DFT results

| Formula | Symmetry | Theory | Heat capacity per unit mass at constant volume and 298 K [J/(g K)] |
|---|---|---|---|
| Rb<sub>4</sub>K<sub>2</sub>Fe<sub>2</sub>O<sub>5</sub> | C2/m | r2SCAN+U | 0.477 |
| Al<sub>2</sub>Te<sub>2</sub>Se | Imm2 | r2SCAN+rVV10 | 0.294 |
| ordered Mg<sub>0.5</sub>Hg<sub>0.5</sub>Se | R3m | r2SCAN+rVV10 | 0.247 |
| scheelite-type LuVO<sub>4</sub> | - | r2SCAN meta-GGA | 0.380 |
| CaMn<sub>2</sub>PN | Cmcm | r2SCAN meta-GGA | 0.546 |
| GaAl<sub>2</sub>N<sub>3</sub> | Cc | r2SCAN meta-GGA | 0.569 |
| LiCrW2O8 | C2/c | r2SCAN+U | 0.388 |
| SrLaGaO4 | I4mm | r2SCAN meta-GGA | 0.403 |
| InVF<sub>3</sub> | Pm-3m | r2SCAN+U | 0.506 |
| YWN3 | Cmcm | r2SCAN meta-GGA | 0.289 |
| LiCo(SO4)F | P-1 | r2SCAN+U | 0.758 |
| Rb<sub>2</sub>AgPS<sub>4</sub> | P-1 | r2SCAN+rVV10 | 0.410 |
| CrOSe | C2/m | r2SCAN meta-GGA | 0.427 |
| CaMg<sub>6</sub>NiO<sub>8</sub> | P4/mmm | r2SCAN+U | 0.825 |
| AgCN<sub>4</sub>H<sub>4</sub> | P-1 | r2SCAN+rVV10 | 0.650 |
| In<sub>2</sub>GeS | I-42d | r2SCAN+rVV10 | 0.281 |